Computed values

compound & space group & case & method & remark & isotropic ¹⁷O hyperfine constant A$_{iso}$ [MHz] & ¹⁷O dipolar hyperfine coupling T (A∥ = a$_{iso}$ + 2T) [MHz] & ¹⁷O quadrupolar coupling constant C$_{Q}$ [MHz] & local spin population from Voronoi analysis [electrons] \\
\hline
ZrHfO$_{4}$ & Pc, #7 & (C$_{\mathrm{O}}$ + Y$_{\mathrm{Hf}}$) complex, polar orthorhombic phase, Hf and Zr in alternate (001) planes, charge 0, spin 1/2, on the O site with 2 Hf and 2 Zr at a mean 2.19 Å, about C1 symmetry, nucleus: O with 1 C at 1.43 Å, 2 Zr at 2.17 to 2.22 Å and 2 Hf at 2.58 to 2.73 Å, 1.43 Å from the atom with the most spin & DD-PBE0 on HSE06 geometries & this charge is never the stable one & -10.6 & -18.6 & -7.56 & 0.107 \\
InGaZnO4 & P2/m & Au on Ga's site, Ga and Zn ordered in rows, charge -1, spin 1/2, about Cs symmetry, nucleus: O with 2 Zn at 1.90 Å, 1 Ga at 1.94 Å and 1 Au at 2.35 Å, 2.35 Å from the atom with the most spin & PBEsol on HSE06 geometries & - & -29.0 & -11.4 & 0.65 & 0.071 \\